Calculated properties

Ga3P2N in Cmc21, +0.8% uniaxial strain along [001] | PBEsol | maximum distance from Ga to its first-shell neighbors: 2.010 Å | average strain perpendicular to the loading direction: -0.135 %
orthorhombic PtRu$_2$GaAl$_2$ in Cmmm, 10 GPa | PBE | maximum distance from Ga to its first-shell neighbors: 2.590 Å | ΔV/V: -4.381 %
Zr3Ta3Ga4 in Amm2, +0.8% biaxial strain in the (001) plane | PBE | maximum distance from Ga to its first-shell neighbors: 2.890 Å | ε$_⊥$ (normal to the (001) plane): -0.539 %
GaVC2 in Cm, +3% biaxial strain in the (001) plane | PBEsol | maximum distance from Ga to its first-shell neighbors: 2.105 Å | ε$_⊥$ (normal to the (001) plane): -2.845 %
GaAlSb2 in Cm, +1.2% uniaxial strain along [100] | PBEsol | maximum distance from Ga to its first-shell neighbors: 2.670 Å | average strain perpendicular to the loading direction: -0.257 %
orthorhombic Ga$_3$PAsSb in Imm2, +0.5% biaxial strain parallel to (001) | PBEsol | maximum distance from Ga to its first-shell neighbors: 2.594 Å | ε$_⊥$ (normal to the (001) plane): -0.452 %
InGa2As3 in Imm2, at 0.5 GPa | PBEsol | maximum distance from Ga to its first-shell neighbors: 2.464 Å | ΔV/V: -0.780 %
orthorhombic ZnGaAlO$_4$ in Imma, -0.5% biaxial strain parallel to (001) | PBEsol | maximum distance from Ga to its first-shell neighbors: 2.006 Å | ε$_⊥$ (normal to the (001) plane): 0.576 %